DFT results

## LiMn3O6 in C2/m, element: Li
r2SCAN+U results
calculated band gap with all the Li removed: 2.24 eV

## LiFeMoO4Cl in #11
r2SCAN+U results
calculated band gap with all the Li removed: 2.61 eV

## Li2Ni3F12 in #148, element: Li
r²SCAN results
calculated band gap with all the Li removed: 0.57 eV

## LiInRh4O8 in #216
r²SCAN results
calculated band gap with all the Li removed: 0.00 eV

## layered lithium iron dioxide in #166, element: Li
r2SCAN+U results
calculated band gap with all the Li removed: 1.07 eV

## Li2MnF4 in #12, element: Li
PBE+U results
calculated band gap with all the Li removed: 0.95 eV

## LiFe2F6 in #12, element: Li
r2SCAN+U results
calculated band gap with all the Li removed: 3.44 eV